We ran a learned potential, which relaxed it where DFT didn't on Zr3SeO9 (P-3) and found that its MLFF-relaxed volume is 14.19 Å3/atom, its formation energy E_f from a purely MLIP-based relaxation is -2.815 eV per atom and its E_hull (ML potential only, no DFT relaxation) is 34 meV/atom.
When B2H2S3 (P1) is calculated with a learned potential, which relaxed it where DFT didn't, the MLFF-relaxed volume is 18.14 Å3/atom, the formation energy E_f from a purely MLIP-based relaxation is -0.351 eV per atom and the E_hull (ML potential only, no DFT relaxation) is 77 meV/atom.
When Y2Rh3B3C2 (P4/nmm) is calculated with the learned potential PET-MAD, at its own relaxed structure and not DFT's, the MLFF-relaxed volume is 12.70 Å3/atom, the formation energy E_f from a purely MLIP-based relaxation is -0.670 eV per atom and the E_hull (ML potential only, no DFT relaxation) is 24 meV/atom.
We ran the learned potential PET-MAD, at its own relaxed structure and not DFT's on MgPd3As2O12 (P2/m) and found that its MLFF-relaxed volume is 12.00 Å3/atom, its formation energy E_f from a purely MLIP-based relaxation is -1.010 eV per atom and its E_hull (ML potential only, no DFT relaxation) is 90 meV/atom.
We ran the learned potential PET-MAD, at its own relaxed structure and not DFT's on Cs3Pd7P5 (P-6) and found that its MLFF-relaxed volume is 27.77 Å3/atom, its formation energy E_f from a purely MLIP-based relaxation is -0.500 eV per atom and its E_hull (ML potential only, no DFT relaxation) is 95 meV/atom.
When Cs2Mo4Se9 (R3m) is calculated with the learned potential PET-MAD, at its own relaxed structure and not DFT's, the MLFF-relaxed volume is 26.92 Å3/atom, the formation energy E_f from a purely MLIP-based relaxation is -0.822 eV per atom and the E_hull (ML potential only, no DFT relaxation) is 72 meV/atom.
When SnCl2 (Pmn21) is calculated with a learned potential, which relaxed it where DFT didn't, the MLFF-relaxed volume is 25.36 Å3/atom, the formation energy E_f from a purely MLIP-based relaxation is -1.141 eV per atom and the E_hull (ML potential only, no DFT relaxation) is 25 meV/atom.
When ScIrH (P4/mmm) is calculated with a learned potential, which relaxed it where DFT didn't, the MLFF-relaxed volume is 11.74 Å3/atom, the formation energy E_f from a purely MLIP-based relaxation is -0.733 eV per atom and the E_hull (ML potential only, no DFT relaxation) is 75 meV/atom.